DFT results

When the complex formed by substitutional Si on the Hf site and substitutional Si on the Hf site in m-HfO2 is calculated with DFT-HSE06, the metastable transition level above valence band (0/-1) is 4.89 eV, the metastable transition level below conduction band (0/-1) is 0.80 eV, the metastable transition level above valence band (-1/-2) is 4.72 eV, the metastable transition level below conduction band (-1/-2) is 0.97 eV, the metastable transition level above valence band (-2/-3) is 5.56 eV and the metastable transition level below conduction band (-2/-3) is 0.13 eV.